rutile TiO2 with 1 Si for Ti in 8 formula units, (001) film at +2% biaxial strain, space group C2 by HSE06 on r2SCAN+rVV10 geometries (remark: not checked against measurements) -> computed band gap 3.55 eV
SrTiO3–SrHfO3 perovskite superlattice with (111) orientation, 1 and 1 cation planes in turn, stress-free by GGA-PBEsol (remark: not checked against measurements) -> energy relative to 0.5 perovskite SrTiO3 + 0.5 perovskite SrHfO3 64.7 meV per formula unit
amorphous oxide with a metal composition of In:Ga:Zn = 2:3:1, O atom (bonded to 2 Ga and 1 Zn at 1.84 to 1.87 Å), defect-free, quenched sample 2 by HSE06 on r2SCAN geometries (remark: such values missed their lab check; a learned potential made the glass) -> quadrupole coupling C_Q of ¹⁷O 5.78 MHz
α-quartz SiO2 in P3221, vacancy of O next to a vacancy of O, charge +2 by r²SCAN (remark: such values missed their lab check; an unsure alignment) -> initial-state O 1s binding-energy shift from the perfect crystal (one atom 5.0 Å from the defect's centre) 1.62 eV, initial-state O 1s binding-energy shift from the perfect crystal (one atom 5.1 Å from the defect's centre) 1.65 eV, initial-state O 1s binding-energy shift from the perfect crystal (one atom 5.3 Å from the defect's centre) 1.64 eV, initial-state O 1s binding-energy shift from the perfect crystal (one atom 5.8 Å from the defect's centre) 1.78 eV
TaF5 on unpassivated, bare Cu(111), coverage 1.14 per nm², intact by rev-vdW-DF2 -> shortest bond from adsorbate Ta to surface Cu 3.18 Å
wz-AlN with Hf and compensating vacancies on 6.25% and 2.08% of the cation lattice sites, respectively, stress-free, one quasi-random Al44Hf3N48 cell by GGA-PBEsol (remark: the same calculation in r2SCAN+rVV10 missed its lab check) -> electromechanical coupling kt² 10.2 %
aqueous conversion of [Cd(C2H4O7P2)(H2O)4]²⁻ (distorted octahedral, singlet, ligand bound by 2 phosphoryl O, protonated at alcohol O) to [Cd(C2H4O7P2)(H2O)3]²⁻ (trigonal bipyramidal, singlet, ligand bound by 2 phosphoryl O, protonated at alcohol O), balanced by liquid water; ligand, in any protonation state: 1-hydroxyethane-1,1-diphosphonate by LC-ωPBE-D3(BJ)/SMD//B3LYP-D4 with no outer waters (remark: not checked against measurements) -> standard Gibbs energy change at 25 °C -2.3 kJ/mol
amorphous InGaZnO4 of low density (4.75 g/cm³), In atom (neighbours O at 2.10, 2.12, 2.13, 2.14 and 2.30 Å; H at 2.18 Å; nearest metal Zn at 2.85 Å; 2.18 Å from the defect) at an O vacancy holding two H (charge +1; as H2; the missing O was bonded to 2 In, 1 Ga and 1 Zn; nearest metals Zn at 2.2 Å, Ga at 2.3 Å, In at 2.6 Å, In at 2.6 Å and Ga at 3.2 Å) by HSE06 on r2SCAN geometries (remark: not checked against measurements; a learned potential made the glass; this method's Ga and In couplings were 30 to 70% too small in two measured radicals; the isotropic part lacks core polarization; this form is never the stable one in HSE06) -> isotropic ¹¹⁵In hyperfine coupling 441 MHz, principal ¹¹⁵In hyperfine value (smallest in size) 417 MHz, principal ¹¹⁵In hyperfine value (middle in size) 419 MHz, principal ¹¹⁵In hyperfine value (largest in size) 488 MHz
gas-phase dissociative ionization e⁻ + Ta(NtBu) → Ta + NtBu⁺ (rearranged) + 2 e⁻ by CCSD(T)//ωB97X-D3(BJ) (remark: not checked against measurements; an atom's spin-orbit lowering may be too small) -> thermochemical threshold energy at 0 K 12.06 eV
RuAl(110) (clean surface), surface Al atom (bonded to 6 Ru and 3 Al, and to 2 C and Co of the adsorbate; 0.2 Å below the adsorbate-free surface's top heavy atom) beside intact adsorbed dicobalt hexacarbonyl tert-butylacetylene, coverage 1.00 per nm² by r2SCAN+rVV10 (remark: at best metastable, as a reacted form is lower) -> bond length Al-Co (to the adsorbate) 2.57 Å
the gas-phase dissociative electron attachment e⁻ + Se(NMe2)2 → Se(NMe2)⁻ + NMe2 by PBE0-D3(BJ)//ωB97X-D3(BJ) (remark: not checked against measurements) -> thermochemical threshold energy at 0 K 0.39 eV
gas-phase dissociation Mg(NH2)(OiPr) → Mg(NH2) + OiPr by B2GP-PLYP-D3(BJ)//ωB97X-D3(BJ) (remark: not checked against measurements) -> bond dissociation energy at 0 K 4.19 eV
iPrOH adsorbed on TiN(111), with a full layer of NH in the places of the next N, coverage 1.08 per nm², intact by vdW-DF2 (remark: not checked against measurements; an idealized termination) -> adsorption energy (negative if bound) -0.40 eV
B27 titanium monosilicide, averaged over orientations, single crystal with fully diffuse surfaces by PBEsol + a Boltzmann size-effect model (remark: not checked against measurements; its bulk resistivity comes from a calculation that missed its lab check) -> thin-film resistivity at 295 K (5 nm thick) 46.2 μΩ cm, thin-film resistivity at 295 K (10 nm thick) 33.4 μΩ cm, thin-film resistivity at 295 K (20 nm thick) 26.3 μΩ cm, thin-film resistivity at 295 K (50 nm thick) 21.9 μΩ cm
O vacancy with added F near the amorphous Al2O3/amorphous InGaZnO4 interface, 0.6 Å into the amorphous Al2O3 from interface 1 by HISS (remark: one site in one model; shallow levels aren't counted) -> stable charge across the gap of amorphous InGaZnO4 1 e
gas-phase dissociative electron attachment e⁻ + MoCp(OH)2 → Mo(OH)2⁻ + Cp by B2GP-PLYP-D3(BJ)//ωB97X-D3(BJ) (remark: not checked against measurements; a ground state's spin is unsure; spin-contaminated) -> thermochemical threshold energy at 0 K 2.93 eV
ordered Hf0.5Zr0.5O2 in Pc, No. 7, Al-for-Zr substitution (AlZr), polar orthorhombic phase, Hf and Zr in alternate (001) planes, charge +1, spin 1, about C1 symmetry, nucleus: Zr with 7 O at 2.00 to 2.51 Å, 2.51 Å from the atom with the most spin by HSE06 (remark: a lower, rearranged state exists) -> quadrupole coupling eQVzz/h of ⁹¹Zr -40.0 MHz, field-gradient asymmetry η 0.68, net spin on the atom (in its Voronoi cell) -0.007 electrons, net s spin on the atom (in its PAW sphere) -0.001 electrons, net d spin on the atom (in its PAW sphere) -0.005 electrons
overall ALD reaction MoO2I2(g) + 3 H2(g) → Mo(s) + 2 H2O(g) + 2 HI(g) by rev-vdW-DF2 (remark: this method missed its lab check, putting depositions too far uphill) -> electronic reaction energy 0.58 eV, reaction free energy with each gas at 1 bar (200 °C) 0.73 eV, reaction free energy with each gas at 1 bar (300 °C) 0.70 eV, reaction free energy with each gas at 1 bar (400 °C) 0.68 eV
amorphous TiO2 with 4.1 OH per nm², reaction HfI4 → HfI3* + I*, 1.46 nm² cell by optB88-vdW//r2SCAN+rVV10 (remark: r2SCAN+rVV10 missed its lab check on barriers; one patch of a glass that a learned potential made) -> activation barrier (from the adsorbed state) 0.77 eV, transition-state energy (relative to the separated reactants) -1.33 eV
thermal ALD of TiSi2 on Si-terminated C49-TiSi2(021) (axes a < c < b) from Ti(N(CH3)2)4, then Si3H8, doses: 10 Pa for 2 s then 100 Pa for 10 s, with 5 s purges by a mean-field microkinetic model on RPBE//rev-vdW-DF2 (worse than guessing on published processes) (remark: this model missed its lab check; the model has no sink for the precursor's carbon, so any that stays limits growth; no growth of TiSi2; that may be false, as this functional puts deposition too far uphill) -> net Si growth per cycle (400 °C) 0.00 atoms/nm², net Ti growth per cycle (400 °C) 0.00 atoms/nm²
MeSO3H adsorbed on amorphous HfO2 with 6.7 OH per nm², coverage 0.84 per nm², reacted: split into CH3SO3 (on Hf) and H (on O), 1 O-H bond opened by ωB97M-V//r2SCAN+rVV10 (remark: not checked against measurements; one small patch, and a learned potential made the glass; other products may be lower) -> reactive adsorption energy from the gas (negative if exothermic) -2.45 eV
amorphous oxide with a metal composition of In:Ga:Zn = 1:2:1, In atom (bonded to 5 O; 3.50 Å from the defect) at an O vacancy holding two H (charge +2; as one H on metal and a hydroxyl; the missing O was bonded to 1 In, 2 Ga and 1 Zn; nearest metals Zn at 1.8 Å, In at 2.0 Å, Ga at 2.4 Å, Ga at 2.8 Å and Ga at 3.2 Å) by LAK on r2SCAN geometries (remark: such values missed their lab check, which had only other elements; a learned potential made the glass; includes a lasting rearrangement of the glass) -> quadrupole coupling C_Q of ¹¹⁵In 270 MHz
antipolar o-ZrO2 (Pbca) with 9.38% Co cation substitution compensated by 4.69% vacancies on the O sublattice, stress-free, one quasi-random Zr29Co3O61 cell by r2SCAN+rVV10 -> mean Bader charge of Co 1.37 e, mean Bader charge of Zr 2.68 e, mean Bader charge of O -1.34 e
2H-tungsten(IV) selenide, O-for-Se substitution (OSe), 2H polytype, at the measured lattice, charge 0, C3v symmetry, local vibrational mode: the 3rd highest of 3, mostly of atoms other than the defect's O, in a phonon gap by HSE06 (remark: its lab check passed, but had no case like this) -> harmonic wavenumber 161 cm-1